We ran r2SCAN on AgIn6Sn in P-1 and found that its spectral width of the indefinite-permittivity range is 0.00 eV and its average interband contribution to Im(ε) in the 800–2500 nm range is 80.
We ran r2SCAN on Lu₂Ni₂Al in #71 and found that its imaginary part of the interband dielectric function at 3 eV is 12 and its imaginary part of the interband dielectric function at 5 eV is 6.1.
When Ga₃AsS₃ in #8 is calculated with r2SCAN shifted to the HSE06 gap, the index of refraction at 589 nm along a principal axis tilted 25° from a is 2.72, the principal refractive index at 589 nm (axis inclined 34° to c) is 2.73 and the refractive index at 589 nm for light polarized along b is 2.75.
When Sr₄MnF₁₀ in #87 is calculated with r2SCAN+U, the magnetic moment per atom is 0.33 μB/atom.